Calculations on tetragonal Ag<sub>2</sub>CoCl<sub>4</sub> (I-42m, no. 121) with r2SCAN+U+rVV10 shifted to the HSE06 gap yield an optical absorption edge at 1 μm⁻¹ (direct transitions only) of 3.76 eV, a computed onset–gap separation (E<sub>onset</sub> − E<sub>gap</sub>) of 0.16 eV, an optical absorption edge at 10 μm⁻¹ (direct transitions only) of 4.80 eV, an absorption coefficient at 589 nm from direct transitions of 0.00 per μm and a photovoltaic efficiency limit of a 0.5 μm film from direct optical transitions of 0.4 %.